DFT results

HSE06 predicts that the neutral Ti vacancy in Ta$_2$WTiC$_4$ [Cmmm] (pure-element reservoirs, 32-atom supercell) (remark: doubtful: it includes the strain energy of another functional's geometry) has an E$_f$ of 5.16 eV.
HSE06 gives a neutral Ge antisite on the Cl site (site 2 of 2) in Li$_2$PbGeCl$_6$ [R3] (pure-element reservoirs, 40-atom supercell) an E$_f$ of 4.32 eV.